Calculated properties

1. Y2Rh4Sn3 in Cmce: r2SCAN interband contribution to ε2 at 3 eV 11, interband contribution to ε2 at 5 eV 8.5
2. SrAuGa in P6_3/mmc: r2SCAN interband contribution to ε2 at 3 eV 2.3, interband contribution to ε2 at 5 eV 5.6
3. La2RhSi3 in Fmmm: r2SCAN interband contribution to ε2 at 3 eV 15, interband contribution to ε2 at 5 eV 11
4. Ti4IrN2 in Cmcm: r2SCAN interband contribution to ε2 at 3 eV 15, interband contribution to ε2 at 5 eV 10
5. Sr2Pt3AlSi4 in P-4m2: r2SCAN interband contribution to ε2 at 3 eV 9.1, interband contribution to ε2 at 5 eV 7.5
6. La2YGaO in P4/mmm: r2SCAN interband contribution to ε2 at 3 eV 9.3, interband contribution to ε2 at 5 eV 7.1
7. NiRh4Pt4 in I4/mmm: r2SCAN interband contribution to ε2 at 3 eV 13, interband contribution to ε2 at 5 eV 4.7
8. Ba2Ag7In in P-4m2: r2SCAN interband contribution to ε2 at 0.5 eV 58, interband contribution to ε2 at 0.75 eV 46, interband contribution to ε2 at 1 eV 38, interband contribution to ε2 at 1.25 eV 28, interband contribution to ε2 at 1.5 eV 24, interband contribution to ε2 at 2 eV 12
9. Y3MoB7 in Cmcm: r2SCAN interband contribution to ε2 at 0.5 eV 49, interband contribution to ε2 at 0.75 eV 23, interband contribution to ε2 at 1 eV 20, interband contribution to ε2 at 1.25 eV 21, interband contribution to ε2 at 1.5 eV 15, interband contribution to ε2 at 2 eV 15
10. Tl2CuAuSe4 in I-4: r2SCAN+rVV10 interband contribution to ε2 at 0.5 eV 11, interband contribution to ε2 at 0.75 eV 15, interband contribution to ε2 at 1 eV 21, interband contribution to ε2 at 1.25 eV 15, interband contribution to ε2 at 1.5 eV 13, interband contribution to ε2 at 2 eV 8.1
11. Rh2ZnGe in Fm-3m: r2SCAN interband contribution to ε2 at 3 eV 12, interband contribution to ε2 at 5 eV 5.8
12. NaCuTiSeS2 in Cmcm: r2SCAN interband contribution to ε2 at 0.5 eV 5.1, interband contribution to ε2 at 0.75 eV 5.6, interband contribution to ε2 at 1 eV 6.1, interband contribution to ε2 at 1.25 eV 9.9, interband contribution to ε2 at 1.5 eV 12, interband contribution to ε2 at 2 eV 13